EAM (force field) run on Co2Al5(11-20) (R-3m), 6.9 Å thick film finished: specific surface energy = 1.27 J m-2
HSE03 run on Au3In2Sn(010) (P2_1/m), 5.8 Å thick film (remark: doubtful: it includes the strain energy of another functional's geometry) finished: specific surface energy = 0.56 J m-2